Computed values

Within r2SCAN+D3(BJ)-ATM, P at the O position (site 1 of 4) in monoclinic AlNbO₄ (C2/m) (1/32 substitution) is found to have a total spin moment m_s of the cell of 1 μ_B and a largest atomic spin magnetic moment of 0.423 μ_B.

S substituting for N in Y4AlSiNO8 (P21/c) (1 in 4) was studied in PBEsol+SOC, where its total spin moment m_s of the cell equals 1 μ_B, its largest atomic spin magnetic moment equals 0.108 μ_B and its maximum absolute site-resolved orbital moment m_orb equals 0.002 μ_B.

Within vdW-DF2, a neutral Cd vacancy defect (site 2 of 5) in Cd₅ZnS₄Se₂ (Cm) (supercell size: 24 atoms) (remark: doubtful: the moment doesn't fit the electron count, so bands are partly filled on this k-mesh) is found to have a total spin moment m_s of the cell of 1.282 μ_B and a largest atomic spin magnetic moment of 0.195 μ_B.

Within rVV10, Co at the S position (site 3 of 3) in TiS₃ (P2₁/m) (1/24 substitution) is found to have a total spin moment m_s of the cell of 1 μ_B and a largest atomic spin magnetic moment of 1.445 μ_B.